DFT results

amorphous InGaZnO4 generated with a cooling rate of 270 K/ps, O atom (bonded to 1 In and 2 Ga; 2.91 Å from the defect) at interstitial H (charge +1; as a hydroxyl; nearest metals Ga at 2.5 Å, Zn at 2.5 Å, Ga at 2.7 Å, Ga at 3.4 Å and In at 3.4 Å) / r2SCAN (remark: such values missed their lab check; a learned potential made the glass) / quadrupole coupling C_Q of ¹⁷O: 5.93 MHz / field-gradient asymmetry η: 0.25